Calculated properties

Compound & Space group & Case & Method & Result \\
\hline
Si₄Sn₃Ge & P4̄3m & - & PBE & D(E) averaged from about 0.4 eV below to about 0.4 eV above EF 0.038 states/eV per atom; GH 39.91 GPa; VRH Young's modulus 97.62 GPa; Γ-point frequency of the computational cell's topmost phonon branch 347.5 cm⁻¹; energy relative to the composition-weighted average of SiSn and SiGe in their F4̄3m forms 23.81 meV per atom; Hill-averaged Poisson ratio 0.223 \\
Zr4WC5 & R-3m & neutral Zr vacancy (site 2 of 2), 30-atom cell & r2SCAN & D(E) averaged from about 0.4 eV below to about 0.4 eV above EF 0.380 states/eV per atom \\
Nb5CrGa2 & P-4m2 & - & PBEsol & D(E) averaged from about 0.4 eV below to about 0.4 eV above EF 1.118 states/eV per atom; near-EF spin polarization -15.95 %; largest local spin magnetic moment μ_spin 1.404 μB; energy relative to the composition-weighted average of Cr₃Ga and Nb₃Ga in their Pm3̄n forms 47.12 meV per atom \\
K2PdH4 & I4/mmm & - & PBE & D(E) averaged from about 0.4 eV below to about 0.4 eV above EF 0.193 states/eV per atom \\